{"compound": "Ge1 Pd1 Pt1", "space_group": "P6₃mc, #186", "method": "hybrid DFT (HSE06)", "density of states within about 0.2 eV of the Fermi level [states/eV per atom]": 0.247}
{"compound": "Y2FeGa6", "space_group": "Fm-3m", "method": "DFT (r2SCAN)", "density of states within about 0.2 eV of the Fermi level [states/eV per atom]": 0.326, "spin polarisation near the Fermi level [%]": -29.77, "shear modulus (Hill average) [GPa]": 36.30, "Young's modulus (Hill average) [GPa]": 95.55, "elastic constant C11 [GPa]": 187.4, "elastic constant C12 [GPa]": 36.13}